First-principles data

crystal	case	theory	remark	ΔE_removal at the most favorable site found, with any ligands drawn from the surface [eV]
Si(111) with top-site Cl termination (one Cl per top Si atom) and 2.6 F per nm² substituted for Cl	removal of one surface atom as SiF2(g), periodic surface cell, 1.15 nm² in area	r2SCAN+rVV10	not checked against measurements; an upper bound	5.70